compound, symmetry, case, functional, volume [Å³ per atom]
ordered Sn0.5Si0.5O2, C2, +1% axial strain in the [010] direction, MACE-MPA-0 (machine-learned potential), 18.7